Computed values

At the r2SCAN+rVV10 level, the etch step ClF3(g) → Cl (on 1 Co and 1 Si) + 3 F (each on 1 Si) (ClF3 breaking its Cl-F bond) on adsorbate-free CoSi2 (111) facet ending in a Si–Co–Si sandwich (1.10 nm^2 surface supercell) (remark: other bonds change too) shows a ZPE correction to the reaction energy (separated reactants → product) of 0.03 eV. At the r2SCAN+rVV10 level, the reaction La-O + HF → La-F + H-O of one molecule with one La-O bond in amorphous La2Si2O7 network (attack at the La of one LaO6 unit, on a typical 2.46 Å bond whose leaving O is linked to 1 Si and 2 La at 120° and 132° to it) (remark: a learned potential made the glass; other bonds change too; the molecule falls apart with no barrier) shows a ΔZPE of reaction (vs. free molecule + bare glass) of 0.11 eV. According to r2SCAN+rVV10, the etch step *AlF3 + *O + HF(g) + H2O(g) → *AlF3-F + *O-H + H2O(g) (HF splitting its H-F bond over AlF3 and O, with H2O as the proton's relay) on fluorinated α-Al2O3(0001), with 15.3 bridging F per nm² (supercell cross-section 1.37 nm²) (remark: a surface atom is also pulled from its site) has a ZPE(separated products) − ZPE(separated reactants) of 0.12 eV. According to r2SCAN+rVV10, the reaction BH2* → BH* + H* (decomposition of an adsorbed fragment; the group's H moves to a surface Si atom that is three or more bonds from its site, and its B atom bonds to a surface Si atom that is two bonds from its site) at the two atoms of one dimer (Si-BH2 and Si-H) on otherwise clean Si(001)-2×1, strained by −3.0% in its plane (2.22 nm² cell) (remark: a state with two lone dangling bonds may have a lower, spin-polarized form; the surface rearranged as it relaxed) has a ZPE contribution to the reaction energy ΔE of 0.00 eV. At the r2SCAN+rVV10 level, the ligand transfer O* + BBr3 → O-BBr2* + Br*, which hands Br to a top Zn atom (originally bonded to 3 O) on bare wurtzite ZnO(10-10) (1.34 nm² cell) shows a ZPE correction to the reaction energy (separated reactants → product) of 0.03 eV. At the r2SCAN+rVV10 level, the reaction Si3H8(g) → Si2H5* + SiH3* (dissociative adsorption) at the two atoms of one dimer (bare Ge and bare Ge) on otherwise H-covered Ge(001)-2×1 (2.56 nm² cell) (remark: one fragment hasn't reached its own site; other bonds change too) shows a ZPE correction to the reaction energy, separated reactants → product of 0.04 eV. At the r2SCAN+rVV10 level, the reaction W(CO)5* → W(CO)4* + CO* (further dissociation; following W(CO)6 → W(CO)5* + CO*; the grafted W is bonded to three Ir of the surface) on clean iridium (111) surface (periodic surface cell, 1.02 nm²) shows a ZPE contribution to the reaction energy ΔE of 0.01 eV. According to r2SCAN+rVV10, the reaction Al-O + H2O → Al-OH + H-O of one molecule with one Al-O bond in amorphous HfAl2O5 network (for a representative 1.77 Å bond between the Al under attack (bound to 4 O) and the leaving-group O (bound to 2 Al and 1 Hf, at 113° and 142° to the bond)) (remark: a learned potential made the glass; other bonds change too; the attacked bond doesn't fully break) has a ΔZPE of reaction (vs. free molecule + bare glass) of 0.12 eV. At the r2SCAN+rVV10 level, the reaction H* + H* → H2(g) (recombinative desorption) at the two atoms of the upper terrace's last dimer (Ge-H and Ge-H) on otherwise uncovered (2×1) Si(001) with SB steps in the rebonded configuration (periodic surface cell, 4.73 nm²) (remark: a structure isn't fully relaxed; the steps were kept buckled, though a level form with spins is lower in some methods) shows a change in zero-point energy on reaction to the separated products of -0.14 eV. At the r2SCAN+rVV10 level, the etch step *NbCl3 + *Cl → NbCl4(g) (the Nb is an adatom, and takes Cl from the terrace) on Nb(110) with 4.9 Cl per nm² on its terrace (1.23 nm² cell) (remark: the open-shell product is less sure) shows a zero-point vibrational energy correction to the reaction energy, final state the separated products of -0.03 eV. According to r2SCAN+rVV10, the etch step *TiCl + *Cl → TiCl2(g) (the Ti is an adatom, and takes Cl from the terrace) on Ti(0001) with 3.4 Cl per nm² on its terrace (1.19 nm² cell) (remark: r2SCAN+rVV10's magnetism here may be an artefact; the open-shell product is less sure) has a zero-point vibrational energy correction to the reaction energy, final state the separated products of -0.03 eV. At the r2SCAN+rVV10 level, the ligand transfer F* + TiCl4 → Cl* + TiFCl3, which hands Cl to a top Hf atom (originally bonded to 5 F and 3 O; already with 1 Cl in place of as many F) on F-terminated m-HfO2(-111) (18.3 F nm⁻²) (1.31 nm^2 surface supercell) (remark: the ligand ends on another atom; the starting surface has a lower form; the surface is metastable, as it has a lower form) shows a ΔE_ZPE for the reaction, from isolated reactants to isolated products of 0.00 eV. According to r2SCAN+rVV10, the reaction O-SiI3* + H → O-SiI2* + HI (ligand's removal by a hydrogen atom; following O-H* + SiI4 → O-SiI3* + HI; the grafted Si is bonded to one O of the surface) on α-cristobalite SiO2(101) at a hydroxyl coverage of 4.9 nm⁻² (one OH per silanol Si) (slab area 1.63 nm² per cell) has a ZPE(separated products) − ZPE(separated reactants) of 0.11 eV. According to r2SCAN+rVV10, the etch step (*NH)2(*O)Si(OH) + HF(g) + H2O(g) → (*NH)(*O)SiF(OH) + *NH2 + H2O(g) (HF breaking the Si-N back bond, with H2O as the proton's relay) on amorphous Si2N2O terminated with 1.7 NH2, 3.4 OH and 3.4 NH groups per nm² (at the silicon atom that originally has 1.62 and 1.66 Å Si-O bonds and 1.70 and 1.73 Å Si-N bonds, losing the 1.73 Å bond, 1.18 nm² per cell) (remark: its edge-sharing tetrahedra may be unusually reactive; one patch of a glass that a learned potential made; one site of one small amorphous model; the surface is metastable, as it has a lower form) has a ZPE(separated products) − ZPE(separated reactants) of 0.10 eV. At the r2SCAN+rVV10 level, the reaction Hf-N + HF → Hf-F + H-N of one molecule with one Hf-N bond in amorphous Hf2Si2O5N2 network (representative scissile bond of 2.21 Å, attacked Hf center bearing 5 O and 1 N, departing N bearing 1 Si and 3 Hf, angled 99°, 104° and 120° from that bond) (remark: a learned potential made the glass; other bonds change too; the molecule splits at another bond first; the attacked bond doesn't fully break) shows a ΔZPE of reaction (vs. free molecule + bare glass) of 0.12 eV. At the r2SCAN+rVV10 level, the etch step (*N)SiF3 + H(g) → *NH + SiF3(g) (H• breaking the last Si-N back bond, from the N side; once the site has reacted with 2 HF) on amorphous Si3N4 with 4.3 F and 4.3 NH per nm² (at a site with one Si that starts bonded to F at 1.57, F at 1.58, F at 1.58 and N at 1.67 Å, whose 1.67 Å bond breaks, 1.16 nm² cell) (remark: its edge-sharing tetrahedra may be unusually reactive; one patch of a glass that a learned potential made; one site of one small amorphous model; the surface is metastable, as it has a lower form) shows a ZPE(separated products) − ZPE(separated reactants) of 0.22 eV. At the r2SCAN+rVV10 level, the etch step NF3(g) → F (on 1 Ru) + NF2 (on 1 Ru) (NF3 breaking its N-F bond) on clean Ru(10-10) slab (0.92 nm^2 surface supercell) (remark: r2SCAN+rVV10's magnetism here may be an artefact) shows a ZPE correction to the reaction energy (separated reactants → product) of -0.04 eV. According to r2SCAN+rVV10, the reaction Ge2H6(g) → GeH3* + GeH3* (dissociative adsorption) at the two atoms of one dimer (bare Ge and bare Ge) on otherwise H-covered Si0.75Ge0.25(001)-2×1, strained to the lattice of Si (−1.0%) (2.36 nm² cell) (remark: one random arrangement of the alloy; other bonds change too; the product isn't quite the equation's) has a ZPE correction to the reaction energy, separated reactants → product of -0.04 eV. At the r2SCAN+rVV10 level, the etch step HCl(g) → Cl (on 1 Zr) + H (on 1 N) (HCl splitting its H-Cl bond, starting over Zr and N) on unpassivated ZrN(100) surface (1.36 nm^2 surface supercell) shows a ZPE correction to the reaction energy (separated reactants → product) of 0.12 eV. According to r2SCAN+rVV10, the etch step XeF2(g) → F (on 1 W) + XeF (on 3 W) (XeF2 breaking its Xe-F bond) on clean W(110) slab (1.13 nm^2 surface supercell) has a ZPE correction to the reaction energy (separated reactants → product) of 0.00 eV. At the r2SCAN+rVV10 level, the reaction O-H* + (O)2Zr(NMe2)2* → (O)3Zr(NMe2)* + HNMe2 (later ligand exchange; following O-H* + Zr(NMe2)4 → O-Zr(NMe2)3* + HNMe2 and then O-H* + O-Zr(NMe2)3* → (O)2Zr(NMe2)2* + HNMe2; the grafted Zr is bonded to four O of the surface) on hydroxylated monoclinic ZrO2(-111) surface with a bridging OH density of 4.5 nm⁻² (periodic surface cell, 1.33 nm²) (remark: may be largely strain; the initial surface has a lower form) shows a change in zero-point energy on reaction to the separated products of -0.01 eV. According to r2SCAN+rVV10, the etch step HCl(g) → Cl (on 2 Ru) + H (on 2 Ru) (HCl breaking its H-Cl bond) on bare RuAl(110) (1.00 nm² cell) (remark: a state may be no true minimum; r2SCAN+rVV10's magnetism here may be an artefact) has a ZPE correction to the reaction energy (separated reactants → product) of -0.01 eV. At the r2SCAN+rVV10 level, the etch step *Ga + *AsH2 + HF(g) → *Ga-F + AsH3(g) (HF turning AsH2 into AsH3; once the site has reacted with 1 HF) on GaAs(110), with one OH on each top Ga and one H on each top As (1.35 nm^2 surface supercell) (remark: a surface atom is also pulled from its site; the surface is metastable, as it has a lower form) shows a ΔE_ZPE for the reaction, from isolated reactants to isolated products of -0.03 eV. According to r2SCAN+rVV10, the reaction Si-O + HF → Si-F + H-O of one molecule with one Si-O bond in amorphous Al2SiO5 network (for cleavage of one 1.61 Å bond chosen for its low final-state energy, with attack on Si bound to 4 O and the leaving O bridging 1 Si and 1 Al at 155°) (remark: a learned potential made the glass; other bonds change too; the molecule splits at another bond first) has a ΔZPE of reaction (vs. free molecule + bare glass) of 0.12 eV. According to r2SCAN+rVV10, the reaction Si-O + H2 → Si-H + H-O of one molecule with one Si-O bond in amorphous HfSiO4 (at one 1.65 Å bond picked as typical, with the attacked Si bonded to 4 O, and the leaving O to 1 Si and 2 Hf at angles of 95° and 127° to the bond) (remark: a learned potential made the glass; other bonds change too) has a ΔZPE of reaction (vs. free molecule + bare glass) of 0.28 eV. According to r2SCAN+rVV10, the reaction MoCl4* → MoCl3* + Cl* (further dissociation; following MoCl5 → MoCl4* + Cl*; the grafted Mo is bonded to four Mo of the surface) on clean molybdenum (110) surface (periodic surface cell, 1.12 nm²) (remark: other bonds change too) has a ZPE contribution to the reaction energy ΔE of 0.01 eV. According to r2SCAN+rVV10, the reaction SiMe3* → SiMe2* + Me* (further dissociation; following SiMe3(NMe2) → SiMe3* + NMe2*; the grafted Si is bonded to one Pt of the surface) on clean platinum (111) surface (periodic surface cell, 1.07 nm²) (remark: its electronic state is in doubt; the initial surface has a lower form) has a ZPE contribution to the reaction energy ΔE of 0.00 eV. At the r2SCAN+rVV10 level, the reaction H2O(g) → OH* + H* (dissociative adsorption; OH goes to the Si atom and H to the C atom) at an atom of a step's edge and the lower terrace's nearest (bare C and bare Si) on H-precovered 4H-SiC(0001) surface with bilayer steps, bare only where the reaction needs open sites (periodic surface cell, 2.62 nm²) shows a ZPE correction to the reaction energy, separated reactants → product of 0.13 eV. At the r2SCAN+rVV10 level, the etch step *AlBr + HBr(g) → *AlBr-Br + H (on 1 N) (HBr splitting its H-Br bond; once the site has reacted with 1 HBr) on bare AlN(10-10) (0.93 nm² cell) (remark: other bonds change too; the product isn't quite the equation's) shows a zero-point energy correction to the reaction energy relative to the separated reactants of 0.15 eV. At the r2SCAN+rVV10 level, the reaction Cl* + H* → HCl(g) (recombinative desorption) at the two atoms of one dimer (Si-Cl and Si-H) on otherwise clean Si(001)-2×1 in which one Ga atom sits in the nearest like top site that has no bond to the site (periodic surface cell, 2.36 nm²) shows a change in zero-point energy on reaction to the separated products of -0.08 eV. According to r2SCAN+rVV10, the reaction OH* + EtSH → SEt* + H2O (surface group's replacement) on hydroxylated bixbyite Y2O3(111), with 3.1 bridging OH per nm² (1.94 nm² cell) (remark: the product isn't quite the equation's) has a change in zero-point energy from the separated reactants to the separated products of 0.01 eV. At the r2SCAN+rVV10 level, the etch step HCl(g) → Cl (on 1 Ni) + H (on 1 O) (HCl splitting its H-Cl bond, starting over Ni and O) on unpassivated NiO(100) surface (1.38 nm^2 surface supercell) (remark: no Hubbard U) shows a ZPE correction to the reaction energy (separated reactants → product) of 0.14 eV.